Calculated properties

r²SCAN gives Sr(PF6)F (P4/nmm) a density ρ of 3.51 g/cc and an atomisation energy per atom of 4.55 eV atom⁻¹.
r²SCAN predicts that perovskite calcium metaplumbate (remark: without LO-TO splitting) has a highest phonon wavenumber at q = 0 (without LO–TO splitting) of 601 cm⁻¹.
a constant relaxation time in r2SCAN with spin-orbit coupling gives Li4CeSi2 (R-3m) (temperature: 300) an intrinsic (undoped) thermoelectric power at 300 K of 413 uV/K.
r2SCAN+rVV10 gives NaY2AgSe4 (P2/m) a magnetic moment of 0.00 μB per atom.
r²SCAN predicts that cubic CuTeTl (P213) has a magnetic moment of 0.00 μB per atom.
r2SCAN+D4 gives hexagonal GST-147 an electron effective mass for density of states calculations of 1.00 m0, a minimum energy separation to the next conduction band for states near the CBM of 0.00 eV, an electron effective mass in the lightest direction of 0.19 m0, a largest principal value of the conduction-band effective mass tensor of 0.66 m0, an energy separation to the next conduction band at the CBM of 0.16 eV and a DOS effective mass md* for holes of 0.15 m0.
r²SCAN predicts that CoRh(BO3)2 (R-3) has an optical dielectric constant calculated with r2SCAN of 7.08.
r2SCAN, of the electrons alone, at long wavelengths gives rhombohedral ordered PtAs1.5P0.5 (R-3) a refraction index of 4.660 and a linear birefringence of 0.116.
HSE predicts that CsLaO2 (R-3m) has a theoretical band gap Eg of 3.98 eV.
HSE gives KAg2VS4 (I-42m) a theoretical smallest direct gap of 0.44 eV.
r²SCAN gives orthorhombic CaHgLi (Pnma) a V/N of 24.9 Å³ per atom.
r2SCAN's bands with HSE06's correction to the gap (with spin-orbit coupling) gives tetragonal perovskite PTO (temperature: 300, carriers: holes, doping: 19) a theoretical Eg^SOC of 3.19 eV.
In the lab, CaI2 (P-3m1) shows a formation enthalpy of -535 kJ/mol (298 K). HSE06+D3 gives trigonal calcium iodide (CaI2) (P-3m1) an E_f of -1.82 eV atom⁻¹.
r²SCAN predicts that trigonal BiCsPbS3 (P3m1) has an ε∞ of 8.18.
r2SCAN+rVV10 with independent particles and HSE06's gap, at 589 nm gives BaGeO3 (P-1) (gap: HSE06, wavelength: 589, thickness: 500) a refractive index at 589 nm (for photon energies below the direct gap) of 1.76 and a refractive-index anisotropy Δn at 589 nm (when below the direct energy gap) of 0.009.
r2SCAN+D4 gives trigonal AsHgO3 (P-31m) (remark: without LO-TO splitting) a highest phonon wavenumber at q = 0 (without LO–TO splitting) of 748 cm⁻¹.
r²SCAN predicts that monoclinic magnesium metaphosphate (MgP2O6) (C2) has a theoretical smallest direct gap of 6.45 eV.
In experiments on B2CaO6Sn (R-3), the density is 4.2 g/cm³ (nordenskioldine, dolomite type, measured specific gravity). r²SCAN gives rhombohedral B2CaO6Sn (R-3) a density ρ of 4.17 g/cc, a decomposition energy (negative if stable) of -20 meV per atom and an atomisation energy per atom of 6.08 eV atom⁻¹.
linear response in PBEsol gives cubic AgBa (Pm-3m) a total EPC strength of 0.57.
at 0 K, r2SCAN gives monoclinic B2O6W (Cm) a maximum clamped Pockels coefficient r^S of 12.22 pm/V, a maximum clamped electro-optic figure of merit n³r of 56.9 pm/V and a maximum clamped electro-optic figure of merit n³r/ε (ε along the field) of 11.60 pm/V.
r²SCAN gives monoclinic BK3P2 (C2/c) an E_f of -0.55 eV atom⁻¹.
r2SCAN+rVV10 gives monoclinic AgLiS2Zn (P2/m) (remark: without LO-TO splitting) a highest phonon wavenumber at q = 0 (without LO–TO splitting) of 415 cm⁻¹.
GGA-PBE gives hexagonal AsPdRh (P-62m) a V/N of 15.2 Å³ per atom.
GGA-PBEsol predicts that Na3BO3 (Imm2) (remark: without LO-TO splitting) has a highest phonon wavenumber at q = 0 (without LO–TO splitting) of 1229 cm⁻¹.